Crystal	Symmetry	Case	Functional	Remark	Result
delafossite copper gallium oxide	-	-	r2SCAN+U	-	magnetic moment 0.0 μ_B/atom
LiTaTeO6	R3, rhombohedral	-	r2SCAN+rVV10 with independent particles and HSE06's gap, where absorption reaches 1 per μm	by direct transitions alone, 0.39 eV above the indirect gap	photon energy at α = 1 × 10⁴ cm⁻¹ 4.74 eV
TiNb5C5	C2/m, monoclinic	-	r2SCAN, from the optical spectrum	-	intraband plasma energy ħω_p 3.62 eV
monoclinic sodium antimony disulfide	C2/c, monoclinic	gap: HSE06, wavelength: 589, thickness: 500	an independent-particle absorption spectrum (r2SCAN+rVV10, shifted to HSE06's gap)	-	calculated blueshift of the optical absorption onset from the electronic band gap 0.32 eV; refractive index n (λ = 589 nm) 3.24; birefringence Δn at 589 nm 0.494
hafnium carbodiimide	Pbcn, orthorhombic	(0 0 1)-oriented surface	r2SCAN meta-GGA	-	ionization energy 6.3 eV
Be2Si2As3P	C2, monoclinic	-	r2SCAN meta-GGA	-	density 3.73 g cm⁻³; energy above the convex hull of competing phases 4 meV/atom
InSbTe4	C2/m, monoclinic	(3 1 0)-oriented surface	r2SCAN+rVV10	-	surface formation energy 0.3 J m⁻²
Hf3GeO8	I-42m	-	TASK	-	TASK-calculated energy separation between the lowest direct gap and the fundamental gap 0.12 eV